| Formula | Symmetry | System | Functional | E_f [eV atom⁻¹] | observed |
|---|---|---|---|---|---|
| L10 NiCu | - | - | r²SCAN | 0.08 | - |
| WFeBi2 | Pm | - | r2SCAN+rVV10 | 0.09 | - |
| LiMnOs3 | P-3m1 | - | r²SCAN | 0.01 | - |
| WOI2 | Pm | - | r2SCAN+rVV10 | -0.68 | - |
| CsFeSe2 | C2/c | - | r²SCAN | -0.92 | - |
| Bi2PN | P1 | - | r2SCAN+rVV10 | -0.10 | - |
| Y2PtSe4 | P212121 | - | r2SCAN+rVV10 | -1.52 | - |
| silver indium sulfide (AgInS2) | P2_1/m | - | r²SCAN | -0.53 | - |
| Er2O2(SeO4) | I4_1/acd | - | r2SCAN+rVV10 | -2.67 | - |
| Au2TiSi | P2_1/m | - | r²SCAN | -0.36 | - |
| MnFe3Ge4 | Cm | - | r²SCAN | 0.00 | - |
| Cr5C2Se | P1 | - | r²SCAN | -0.03 | - |
| CoAlCrBSe6 | R3 | - | r²SCAN | -0.54 | - |
| magnesium ferrite (MgFe2O4) | Fd-3m | - | r2SCAN+U | -2.07 | formation enthalpy = -1440 kJ/mol (magnesioferrite, 298 K) |
| La2AlN3 | Cmc2_1 | no spin | r²SCAN | -1.51 | - |
| BeF2 | C2/c | - | r2SCAN0 | -3.60 | BeF2 (phase not stated): formation enthalpy = -1026.8 kJ/mol (298 K) |
| Ba5Zr2P3 | Imma | - | r²SCAN | -0.79 | - |
| Li3CaMnN3 | R-3 | - | r²SCAN | -0.81 | - |
| Ta3O4N | P321 | - | r²SCAN | -2.47 | - |
| BiGa3O6 | Pbcm | - | r²SCAN | -1.86 | - |
| rhombohedral bismuth ferrite | - | - | r2SCAN+rVV10 | -1.54 | - |
| W2NiCu | Pbcm | - | r²SCAN | 0.04 | - |
| Sc3O4 | Cc | - | r²SCAN | -3.61 | - |
| Ge3As4 | P4/nmm | - | r2SCAN+rVV10 | 0.11 | - |